Computed values

Co_3 on fully CH$_{3}$-terminated Si(111) (one CH$_{3}$ on each top Si atom), lowest form found, unreacted with the surface | PBEsol (remark: the same calculation in r2SCAN+rVV10 missed its lab check; may include a change of the surface itself; an atom lies within the surface; the lowest form lies wholly beneath the top layer; the flat form isn't level) | energy gain per atom on clustering of isolated adatoms (positive if clustering is favourable): 0.48 eV | detachment energy of one atom to an isolated adatom: 0.97 eV | excess energy per atom relative to the bulk metal: 0.70 eV
Mo_2/m-WO$_{3}$(001) (clean surface), lowest form found, unreacted with the surface | r2SCAN+rVV10 (remark: this method missed its lab check; an atom lies within the surface; may include a change of the surface itself; rests on an intact structure that is metastable against reacting with the surface) | energy gain per atom on clustering of isolated adatoms (positive if clustering is favourable): -0.43 eV | detachment energy of one atom to an isolated adatom: -0.85 eV
Mn2/Rh(111), lowest form found, unreacted with the surface | PBEsol (remark: the same calculation in r2SCAN+rVV10 missed its lab check) | energy gain per atom on clustering of isolated adatoms (positive if clustering is favourable): 0.07 eV | detachment energy of one atom to an isolated adatom: 0.13 eV | E$_{b}$ = (E$_{slab}$ + n E$_{atom}$ − E$_{cluster}$/slab)/n: 4.05 eV
Nb2 supported on trimethylsilylated α-cristobalite SiO$_{2}$(101) with OSiMe3 and OH surface densities of 2.4 and 2.4 nm⁻², respectively, lowest form found, unreacted with the surface | HSE06+D3(BJ)//r2SCAN+rVV10 (remark: the same calculation in r2SCAN+rVV10 missed its lab check; an atom lies within the surface; may include a change of the surface itself; rests on an intact structure that is metastable against reacting with the surface; the flat form isn't level) | energy gain per atom on clustering of isolated adatoms (positive if clustering is favourable): 1.38 eV | detachment energy of one atom to an isolated adatom: 2.77 eV
a 2-atom Mn cluster on 4H-SiC(0001), with one H on each top Si atom, lowest form found, including any reaction with the surface | r2SCAN+rVV10 (remark: this method missed its lab check; it reacts with the surface, and a lower structure may well be missing) | energy gain per atom on clustering of isolated adatoms (positive if clustering is favourable): 0.22 eV | E$_{b}$ = (E$_{slab}$ + n E$_{atom}$ − E$_{cluster}$/slab)/n: 1.12 eV
a 5-atom Sn cluster on monolayer MoTe2, lowest form found, unreacted with the surface | r2SCAN+rVV10 (remark: this method missed its lab check) | energy gain per atom on clustering of isolated adatoms (positive if clustering is favourable): 1.46 eV | detachment energy of one atom to an isolated adatom: 1.96 eV | E$_{b}$ = (E$_{slab}$ + n E$_{atom}$ − E$_{cluster}$/slab)/n: 2.66 eV | fragmentation energy into adsorbed clusters of 3 and 2 atoms: 2.25 eV
a 6-atom Zn cluster on Ta(110), lowest form found, unreacted with the surface | RPBE (remark: the same calculation in r2SCAN+rVV10 missed its lab check; a much lower form may have been missed; a cluster changed between flat and heaped in this method) | energy gain per atom on clustering of isolated adatoms (positive if clustering is favourable): 0.00 eV | detachment energy of one atom to an isolated adatom: -0.03 eV | excess energy per atom relative to the bulk metal: -0.44 eV | E$_{b}$ = (E$_{slab}$ + n E$_{atom}$ − E$_{cluster}$/slab)/n: 1.18 eV | fragmentation energy into adsorbed clusters of 4 and 2 atoms: -0.03 eV | fragmentation energy into adsorbed clusters of 3 and 3 atoms: -0.02 eV
a 6-atom Sn cluster on monolayer 1T-HfS2, lowest form found, unreacted with the surface | r2SCAN+rVV10 (remark: this method missed its lab check) | energy gain per atom on clustering of isolated adatoms (positive if clustering is favourable): 0.79 eV | detachment energy of one atom to an isolated adatom: 1.56 eV | E$_{b}$ = (E$_{slab}$ + n E$_{atom}$ − E$_{cluster}$/slab)/n: 2.78 eV | fragmentation energy into adsorbed clusters of 4 and 2 atoms: 1.96 eV | fragmentation energy into adsorbed clusters of 3 and 3 atoms: 2.74 eV
2-atom Ag nanocluster on β-Si$_{3}$N$_{4}$(10$\bar{1}$0) whose surface holds 4.5 NH$_{2}$ and 4.5 NH per nm², lowest form found, unreacted with the surface | r2SCAN+rVV10 (remark: this method missed its lab check; may include a change of the surface itself) | energy gain per atom on clustering of isolated adatoms (positive if clustering is favourable): 1.08 eV | detachment energy of one atom to an isolated adatom: 2.16 eV | excess energy per atom relative to the bulk metal: 1.37 eV | E$_{b}$ = (E$_{slab}$ + n E$_{atom}$ − E$_{cluster}$/slab)/n: 1.80 eV
a 2-atom Mn cluster on bare RuAl(110), lowest form found, unreacted with the surface | RPBE (remark: the same calculation in r2SCAN+rVV10 missed its lab check) | energy gain per atom on clustering of isolated adatoms (positive if clustering is favourable): 0.07 eV | detachment energy of one atom to an isolated adatom: 0.13 eV | E$_{b}$ = (E$_{slab}$ + n E$_{atom}$ − E$_{cluster}$/slab)/n: 3.03 eV
Bi_3 on hydroxylated m-HfO$_{2}$($\bar{1}$11) (2.3 terminal and 2.3 bridging OH groups per nm²), lowest form found, unreacted with the surface | rev-vdW-DF2 (remark: the same calculation in r2SCAN+rVV10 missed its lab check) | energy gain per atom on clustering of isolated adatoms (positive if clustering is favourable): 1.29 eV | detachment energy of one atom to an isolated adatom: 1.66 eV | E$_{b}$ = (E$_{slab}$ + n E$_{atom}$ − E$_{cluster}$/slab)/n: 2.09 eV
a 2-atom Bi cluster on bare β-Mo2N(001), lowest form found, unreacted with the surface | PBEsol (remark: the same calculation in r2SCAN+rVV10 missed its lab check; a much lower form may have been missed) | energy gain per atom on clustering of isolated adatoms (positive if clustering is favourable): -0.68 eV | detachment energy of one atom to an isolated adatom: -1.35 eV | E$_{b}$ = (E$_{slab}$ + n E$_{atom}$ − E$_{cluster}$/slab)/n: 3.80 eV
5-atom Re cluster on bare distorted cubic TaN(100), lowest form found, unreacted with the surface | RPBE (remark: the same calculation in r2SCAN+rVV10 missed its lab check; rests on an intact structure that is metastable against reacting with the surface; a soft, vacancy-free slab, unlike the real crystal) | energy gain per atom on clustering of isolated adatoms (positive if clustering is favourable): 1.64 eV | detachment energy of one atom to an isolated adatom: 3.00 eV | excess energy per atom relative to the bulk metal: 1.90 eV | E$_{b}$ = (E$_{slab}$ + n E$_{atom}$ − E$_{cluster}$/slab)/n: 5.15 eV | fragmentation energy into adsorbed clusters of 3 and 2 atoms: 3.79 eV
Sn_2 on Ru(0001) with every fcc hollow filled by H, lowest form found, unreacted with the surface | PBEsol (remark: the same calculation in r2SCAN+rVV10 missed its lab check; includes the adatoms' reaction with the surface's H) | energy gain per atom on clustering of isolated adatoms (positive if clustering is favourable): 0.06 eV | detachment energy of one atom to an isolated adatom: 0.12 eV
a 3-atom Pd cluster on Ag(111), lowest form found, unreacted with the surface | RPBE (remark: the same calculation in r2SCAN+rVV10 missed its lab check) | energy gain per atom on clustering of isolated adatoms (positive if clustering is favourable): 0.29 eV | detachment energy of one atom to an isolated adatom: 0.54 eV | E$_{b}$ = (E$_{slab}$ + n E$_{atom}$ − E$_{cluster}$/slab)/n: 2.36 eV
a 4-atom W cluster on monolayer WS2, lowest form found, unreacted with the surface | rev-vdW-DF2 (remark: the same calculation in r2SCAN+rVV10 missed its lab check; the intact adatom is only metastable; rests on an intact structure that is metastable against reacting with the surface) | energy gain per atom on clustering of isolated adatoms (positive if clustering is favourable): 3.47 eV | detachment energy of one atom to an isolated adatom: 5.53 eV
a 3-atom Mg cluster on bare TiC(100), lowest form found, unreacted with the surface | r2SCAN+rVV10 (remark: this method missed its lab check) | energy gain per atom on clustering of isolated adatoms (positive if clustering is favourable): 0.39 eV | detachment energy of one atom to an isolated adatom: 0.64 eV | excess energy per atom relative to the bulk metal: 0.26 eV | E$_{b}$ = (E$_{slab}$ + n E$_{atom}$ − E$_{cluster}$/slab)/n: 1.55 eV
Re_4/TaC(100) (clean surface), lowest form found, unreacted with the surface | PBEsol (remark: the same calculation in r2SCAN+rVV10 missed its lab check) | energy gain per atom on clustering of isolated adatoms (positive if clustering is favourable): 2.03 eV | detachment energy of one atom to an isolated adatom: 3.71 eV | excess energy per atom relative to the bulk metal: 1.69 eV | E$_{b}$ = (E$_{slab}$ + n E$_{atom}$ − E$_{cluster}$/slab)/n: 7.09 eV | fragmentation energy into adsorbed clusters of 2 and 2 atoms: 3.72 eV
Nb_2/NH-TiN(111) (full NH layer on the next N sites), lowest form found, unreacted with the surface | RPBE (remark: the same calculation in r2SCAN+rVV10 missed its lab check; rests on an intact structure that is metastable against reacting with the surface; an idealized termination) | energy gain per atom on clustering of isolated adatoms (positive if clustering is favourable): 0.14 eV | detachment energy of one atom to an isolated adatom: 0.29 eV | excess energy per atom relative to the bulk metal: 2.02 eV | E$_{b}$ = (E$_{slab}$ + n E$_{atom}$ − E$_{cluster}$/slab)/n: 4.37 eV
supported Ni4 cluster on the bare (10$\bar{1}$0) facet of ZnO in the wurtzite (B4) structure, lowest form found, unreacted with the surface | r2SCAN+rVV10 (remark: this method missed its lab check; the intact adatom is only metastable; the program warned about an electronic state; the flat form isn't level) | energy gain per atom on clustering of isolated adatoms (positive if clustering is favourable): 0.71 eV
Sb_6/MgO(100) (clean surface), lowest form found, unreacted with the surface | r2SCAN+rVV10 (remark: this method missed its lab check) | energy gain per atom on clustering of isolated adatoms (positive if clustering is favourable): 1.71 eV | detachment energy of one atom to an isolated adatom: 2.18 eV | E$_{b}$ = (E$_{slab}$ + n E$_{atom}$ − E$_{cluster}$/slab)/n: 2.39 eV | fragmentation energy into adsorbed clusters of 4 and 2 atoms: 1.01 eV | fragmentation energy into adsorbed clusters of 3 and 3 atoms: 1.53 eV